- amorphous Si3N4 with 4.3 NH2 and 4.3 NH per nm², (benzene)(1,3-cyclohexadiene)ruthenium adsorbed on a full inhibitor layer of acetylacetone (enol) (bound by Hacac + NH2* → C5H7O2* + NH3; 3.4 per nm²), less one molecule per cell,, 1.16 nm² cell, gas at 10 Pa: transition-state theory on HSE06-D3(BJ)//r2SCAN+rVV10 (remark: not checked against measurements; one patch of a glass that a learned potential made; the slab has a lower form; with estimated vibrations) log10 θ<sub>eq</sub> of the intact molecule at 250 °C, neglecting reactions -8.7
- non-crystalline SiO<sub>2</sub> with 4.1 surface OH groups per square nanometer, MoCl5 adsorbed on a full inhibitor layer of dichlorodimethylsilane (bound by SiMe2Cl2 + H* → SiC2H6Cl* + HCl; 2.8 per nm²), at a gas pressure of 10 Pa, in a 1.45 nm² simulation cell: transition-state theory on rev-vdW-DF2//r2SCAN+rVV10 (remark: not checked against measurements; one patch of a glass that a learned potential made; the slab has a lower form; with estimated vibrations) log10 θ<sub>eq</sub> of the intact molecule at 400 °C, neglecting reactions -10.1
- clean TiN(100) surface, tricarbonyl(trimethylenemethane)ruthenium adsorbed on a full inhibitor layer of hexafluoroacetylacetone (enol) (bound by Hhfac → C5HO2F6* + ½ H2; 2.8 per nm²), less one molecule per cell,, at a gas pressure of 10 Pa, in a 1.78 nm² simulation cell: transition-state theory on optB88-vdW//r2SCAN+rVV10 (remark: not checked against measurements; its electronic state is in doubt; with estimated vibrations) log10 θ<sub>eq</sub> of the intact molecule at 250 °C, neglecting reactions -6.7
- pristine Ru(0001), isopropoxodimethylaluminium adsorbed, at a gas pressure of 10 Pa, in a 1.01 nm² simulation cell: transition-state theory on rev-vdW-DF2//r2SCAN+rVV10 (remark: this method missed its lab check on desorption) log10 θ<sub>eq</sub> of the intact molecule at 250 °C, neglecting reactions 0.0
- pristine W(110), tetrakis(dimethylamido)hafnium adsorbed on a full inhibitor layer of trimethoxy(phenyl)silane (bound by SiPh(OMe)3 → SiC9H13O3* + ½ H2; 1.3 per nm²), less one molecule per cell,, at a gas pressure of 10 Pa, in a 1.48 nm² simulation cell: transition-state theory on r2SCAN+rVV10 (remark: not checked against measurements; with estimated vibrations) log10 θ<sub>eq</sub> of the intact molecule at 250 °C, neglecting reactions 0.0
- non-crystalline Al<sub>2</sub>O<sub>3</sub> with 7.2 surface OH groups per square nanometer, MoCl5 adsorbed on a full inhibitor layer of (dimethylamino)trimethylsilane (bound by SiMe3(NMe2) + H* → SiC3H9* + C2H7N; 2.7 per nm²), less one molecule per cell,, at a gas pressure of 10 Pa, in a 1.11 nm² simulation cell: transition-state theory on rev-vdW-DF2//r2SCAN+rVV10 (remark: not checked against measurements; one patch of a glass that a learned potential made; the slab has a lower form; with estimated vibrations) log10 θ<sub>eq</sub> of the intact molecule at 400 °C, neglecting reactions -3.8
- pristine Cu(111), (cyclopentadienyl)tris(dimethylamido)hafnium adsorbed on a full inhibitor layer of 2,2,6,6-tetramethyl-3,5-heptanedione (enol) (bound by Hthd → C11H19O2* + ½ H2; 1.3 per nm²), less one molecule per cell,, at a gas pressure of 10 Pa, in a 1.48 nm² simulation cell: transition-state theory on r2SCAN+rVV10 (remark: not checked against measurements; with estimated vibrations) log10 θ<sub>eq</sub> of the intact molecule at 250 °C, neglecting reactions -2.4
- non-crystalline HfO<sub>2</sub> with 6.7 surface OH groups per square nanometer, FC6H4NH2 adsorbed, at a gas pressure of 10 Pa, in a 1.19 nm² simulation cell: transition-state theory on HSE06-D3(BJ)//r2SCAN+rVV10 (remark: not checked against measurements; one patch of a glass that a learned potential made) log10 θ<sub>eq</sub> of the intact molecule at 250 °C, neglecting reactions -0.6
- Cu<sub>2</sub>O(100) with a bridging OH density of 5.6 nm⁻², as a model of the native oxide on Cu, tricarbonyl(trimethylenemethane)ruthenium adsorbed on a full inhibitor layer of acetic acid (bound by AcOH + OH* → C2H3O2* + H2O; 5.6 per nm²), less one molecule per cell,, at a gas pressure of 10 Pa, in a 1.43 nm² simulation cell: transition-state theory on optB88-vdW//r2SCAN+rVV10 (remark: not checked against measurements; with estimated vibrations) log10 θ<sub>eq</sub> of the intact molecule at 250 °C, neglecting reactions -6.2